Simulation summary

Formula & Space group & System & Theory & Remark & Workfunction [eV] \\
\hline
BaAuGe & - & slab cut parallel to the (11$\bar{2}$0) plane, slab thickness of about 9 Å, indexed in the ordered cell, Ba atoms nearest the surface replaced with Sr & HSE & - & 3.58 \\
Sr2P & R-3m & (11-20) surface, 8.8 Å film & optB88-vdW & - & 2.63 \\
Zr4AgZn & P4/mmm & (110) surface, 6.9 Å film & r²SCAN+D3(BJ)-ATM & - & 4.02 \\
V6Mo2Mn & C2/m & (010) surface, 4.3 Å film & GGA-PBEsol & - & 4.71 \\
YScGa(100) & P4/nmm & 10.6 Å thick layer & HSEsol & - & 2.91 \\
Hf$_{2}$ZnC(10$\bar{1}$0) & P6$_{3}$/mmc & 14.0 Å thick layer & DFT-LDA & - & 3.59 \\
MgZrRh & P4/nmm & (100) surface, 9.7 Å film & r²SCAN+D3(BJ)-ATM & - & 3.79 \\
Y$_{5}$IrZn$_{4}$(110) & P4/mmm & 4.9 Å thick layer & GGA-PBEsol & - & 3.25 \\
Sc4Au2AgGa & R-3m & (11-20) surface, 4.7 Å film & HSE & - & 3.79 \\
AuInSn(110) & F$\bar{4}$3m & 9.3 Å thick layer & r²SCAN+SOC & doubtful & 4.35 \\
AgSnMnTe3 & - & (001) film, about 9 Å thick (on the ordered crystal's own axes), with S for the outermost Te & HSE & - & 5.10 \\
ScCr$_{6}$Ge$_{6}$(10$\bar{1}$1) & P6/mmm & 11.5 Å thick layer & DFT-LDA & doubtful: the cells may be in different spin or electronic states, so their differences needn't come from the stated change & 4.82 \\
Ag3Cu7 & P4/mmm & (110) surface, 6.0 Å film & r²SCAN & - & 4.57 \\
Ti$_{4}$FeZn(101) & P4/mmm & 11.3 Å thick layer & HSE & - & 3.16 \\
La2Rh & R-3m & (11-20) surface, 10.6 Å film & r²SCAN+SOC & - & 2.92 \\
NbSi(001) & P2$_{1}$3 & 10.0 Å thick layer & GGA-PBEsol & - & 4.08 \\
BaRu$_{2}$BP(100) & I4mm & 6.0 Å thick layer & HSE & - & 3.68 \\
Nb3VN4 & P3m1 & (11-20) surface, 7.8 Å film & r²SCAN & - & 3.81 \\
tetragonal YC$_{2}$(001) & I4/mmm & 9.2 Å thick layer & GGA-PBEsol & - & 4.50 \\
Rh$_{5}$Zn$_{4}$Si(101) & P4/mmm & 11.6 Å thick layer & HISS & - & 3.94 \\
Pt$_{2}$CuZn(100) & I4/mmm & 7.9 Å thick layer & GGA-PBEsol & - & 5.12 \\
Hf2ZrIn3 & - & (010) film, about 13 Å thick ({110} on the underlying tetragonal axes) & HSEsol+SOC & - & 4.06 \\
Nb$_{10}$Ge$_{7}$(10$\bar{1}$1) & P$\bar{3}$1m & 8.4 Å thick layer & GGA-PBEsol & - & 3.93 \\
Rh$_{2}$CoSe$_{6}$ & - & slab cut parallel to the (100) plane, ≈9-Å-thick layer, indices in the ordered crystal's lattice basis & optB88-vdW & - & 5.08 \\
calcium silver nitride Ca2AgN & Cmcm, No. 63 & (001)-oriented surface, film 9.8 angstroms in thickness & vdW-DF-C09 & - & 2.38 \\
La$_{3}$Zn$_{2}$Al(110) & P4/mmm & 13.0 Å thick layer & BEEF-vdW & - & 3.23 \\
Pd3Se2 & Cmcm & (100) surface, 5.4 Å film & r²SCAN & - & 4.93 \\
LaYRhCu(110) & F$\bar{4}$3m & 4.9 Å thick layer & r²SCAN & - & 2.61 \\
InSnBi & - & (100) film, about 9 Å thick, with Tl for the outermost In & GGA-PBEsol & - & 3.96 \\
Ba2YS3 & - & (010) film, about 13 Å thick (on the ordered crystal's own axes) & HSE & - & 2.26 \\
Ti2Rh3 & - & (001) film, about 8 Å thick, with Ir for the outermost Rh & GGA-PBEsol & - & 4.80 \\
AuF$_{2}$ & Cmce & nanosheet, 2 layers thick & SOGGA & - & 6.16 \\